Compound & Case & Theory & Remark & Decades of uptake selectivity, oxidised Mo over SiO2, at 150 °C \\
\hline
amorphous MoO3 slab model of molybdenum native oxide with 4.1 OH/nm² compared to an amorphous SiO2 slab with 4.1 OH/nm² & initial uptake of HfCl4 after the inhibitor acetic acid (100 Pa; a layer with a one-molecule gap in each cell wherever it stays), P_prec = 10 Pa & transition-state theory on rev-vdW-DF2//r2SCAN+rVV10 (no better than guessing on published processes) & this method missed its lab check on sticking probabilities; first steps on ideal surfaces, not a film's selectivity; one patch of a glass that a learned potential made; the slab has a lower form; this approach missed its lab check on selectivity; uptake on SiO2 may be too low; uptake on oxidised Mo is rough & 1.4 \\